{"compound": "ZrTe", "space_group": "P4/nmm", "method": "r²SCAN+D3(BJ)-ATM", "calculated energy gap [eV]": 0.00}
{"compound": "Sb2 Zn1", "space_group": "No. 33", "method": "DFT (PBEsol)", "calculated energy gap [eV]": 0.65}
{"compound": "Fe1 Pt1", "space_group": "No. 70", "method": "DFT (PBEsol)", "calculated energy gap [eV]": 0.00, "measured": "Fe1 Pt1 (P4/mmm): band gap 0 eV (metallic, no gap)"}
{"compound": "Se1 V2", "space_group": "No. 129", "system": "same cell size and shape as V2Te", "method": "r²SCAN+rVV10", "calculated energy gap [eV]": 0.00}
{"compound": "Lu1 N2 Ta1", "space_group": "No. 194", "method": "r²SCAN+SOC", "calculated energy gap [eV]": 0.00}
{"compound": "Ca4 Ge1 Te5", "space_group": "No. 139", "method": "DD-RSH-CAM", "calculated energy gap [eV]": 1.47}
{"compound": "Hf1 Sb1 Ti1", "space_group": "No. 139", "system": "same cell size and shape as TiTaSb", "method": "hybrid DFT (HSE06)", "calculated energy gap [eV]": 0.00}
{"compound": "Pd2 Ta1", "space_group": "No. 71", "system": "under biaxial strain of +3.6% in the (001) plane", "method": "hybrid DFT (HSE06)", "calculated energy gap [eV]": 0.00}
{"compound": "TaIrSi", "space_group": "F-43m", "method": "MS2", "calculated energy gap [eV]": 0.80}
{"compound": "Ge1 Pb1 S1 Se2 Sn1", "space_group": "No. 38", "method": "DFT (r2SCAN)", "remark": "doubtful: the gap is so narrow that the bands may be crossed or inverted", "calculated energy gap [eV]": 0.05}
{"compound": "Al3 Au1 Pd2", "space_group": "No. 123", "system": "same cell size and shape as Pd2NiAl3", "method": "hybrid DFT (HSE06)", "calculated energy gap [eV]": 0.00}
{"compound": "SrSiO3", "space_group": "Pm-3m", "system": "at 5 GPa", "method": "r²SCAN+D4", "calculated energy gap [eV]": 4.19}